DFT results

Q: What does HISS give for Cu$_3$Ni$_2$ (space group Immm) ((100) biaxial strain, ε = -1%)?
A: The calculated E$_g$ is 0.0 eV.

Q: What does r2SCAN give for AsInS$_2$ (space group C2/m)?
A: The orientationally averaged effective hole mass (harmonic average) is 0.789 mₑ.

Q: What does GAM give for Co$_6$PdSn$_4$ (space group P3m1) (remark: doubtful: it includes the strain energy of another functional's geometry)?
A: The ΔE$_f$ is 0.0 eV/atom.

Task: estimate the r2SCAN result for Ge$_3$Pt$_2$Se$_5$ (space group R$\bar{3}$m) (at 12 GPa) (remark: doubtful).
Answer: average DOS within approximately ±0.2 eV of the Fermi level 0.366 states/eV per atom

Q: What does LDA give for CrP$_8$V (space group C2)?
A: The calculated E$_g$ is 0.0 eV.

Task: estimate the EAM (force field) result for AgTa$_5$ (space group C2/m) (remark: doubtful: it relaxed to a cell whose proportions differ from the given one's by over 8%; without LO-TO splitting).
Answer: maximum zone-center phonon frequency (no LO-TO splitting) 173 cm-1

Task: estimate the TASK result for ordered Cs$_{1.5}$Rb$_{0.5}$Se (space group Fmmm).
Answer: calculated E$_g$ 4.2 eV

Q: What does HSEsol give for Ag$_2$BeF$_4$ (space group I$\bar{4}$2m)?
A: The calculated lowest direct band-gap energy E$_{dir}$ is 3.180 eV and the median photon energy hν for optical transitions is 11.93 eV.